Simulation summary

NbBaO₃ (space group P6₃/mmc, hexagonal), cesium-on-barium substitution (site 1 of 2), 1 in 6 by PBE (remark: doubtful: it includes the strain energy of another functional's geometry) -> energy of substitution 1.97 eV
fluorite-type LuH2 (space group Fm-3m), Y substituting for Lu, 1 in 8 by optB88-vdW (remark: doubtful: it includes the strain energy of another functional's geometry) -> energy of substitution -0.12 eV
Cu₄SbAs (space group P4mm, tetragonal), silicon-on-arsenic substitution, 1 in 4 by PBEsol -> energy of substitution 0.11 eV
SnGe2SiO8 (space group Imm2), Sb substituting for Ge (site 1 of 2), 1 in 6 by SCAN (remark: doubtful: it includes the strain energy of another functional's geometry) -> energy of substitution 2.68 eV